First-principles data

Calculations on ZnEt2 adsorbed on hydroxylated rutile SnO2(110), with 4.7 terminal OH and 4.7 bridging OH per nm² (coverage 0.78 per nm², intact) with r2SCAN+rVV10 (remark: the gap nearly closes, so it's sensitive to the cell and method; at best metastable, as a reacted form is lower in r2SCAN+rVV10) yield a closest-contact distance between adsorbate Zn and surface O atoms not bonded to each other of 2.60 Å and a largest change in d(Zn–C) from the free to the adsorbed molecule of 0.013 Å.